Computed values

Crystal  Space group  Case  Functional  Computed band gap [eV]  experimental value
trigonal PbAs2O6  P-31m  on the lattice of PbSb2O6  HSE03  1.63  -
rutile HfO2  P4_2/mnm  -  GGA-PBE  3.95  HfO2 (phase not stated): band gap 6.0 eV (gate dielectric)